Simulation summary

NbWMo₂ (F4̄3m), Zr atom occupying a W lattice site, 1-in-8 replacement by r2SCAN+SOC -> substitution energy 0.46 eV
Zr₈Au (100) surface (I4/mmm), 9.6-Å-thick slab by HISS -> calculated band gap 0.00 eV
CaBi2O4 (C2/m), Zr substituting for Bi, 1 in 8 by r²SCAN -> substitution energy -4.61 eV
In₃AlSb₄ (100) surface (C2/m), 21.0-Å-thick slab by r²SCAN -> work function 4.57 eV